First-principles data

crystal; space group; system; functional; remark; work function [eV]
rhombohedral Cr3 Te8 Ti1; R-3m; nanosheet, thickness 1 layer; rev-vdW-DF2; -; 5.2
Mn1 N1 Si1 Y1; -; slab model of the (100) surface, ≈7-Å-thick layer with the outermost Mn substituted by Fe, indices in the ordered crystal's lattice basis; LDA; -; 4.0
(100) tetragonal Sc1 Si1 Sm1 surface; I4/mmm; 4.2 Å thin film; r²SCAN; -; 2.9
(10-10) hexagonal Sc1 Ti2 Zn6 surface; P6/mmm; 19.1 Å thin film; OFR2; -; 4.5
(101) tetragonal Ga1 Ru4 Y5 surface; P4/mmm; 13.3 Å thin film; GGA-PBEsol; -; 3.6
Gd1 La2 O3; -; slab model of the (10-10) surface, ≈9-Å-thick layer with the outermost La substituted by Lu, indices in the ordered crystal's lattice basis; HSEsol; doubtful: this k-mesh is coarse for a metal; 3.4
(100) monoclinic Se5 Si1 Y5 surface; C2/m; 18.2 Å thin film; r2SCAN+SOC; -; 3.3
(100) tetragonal ordered Hf0.8Ti0.2C surface; I4/m; 3.6 Å thin film; HSE; -; 3.6
(10-11) rhombohedral Co6 Nb1 Ta6 surface; R-3m; 12.6 Å thin film; r²SCAN; -; 4.3
MgNiSn2; Cmmm; (100) surface, 4.6 Å film; GGA-PBEsol; -; 4.2
(10-10) trigonal Cr1 Fe3 Sb4 surface; P-3m1; 3.4 Å thin film; GGA-PBEsol; -; 4.7
(001) monoclinic Ag3 Ca2 In2 surface; C2/m; 13.1 Å thin film; GGA-PBEsol; -; 3.9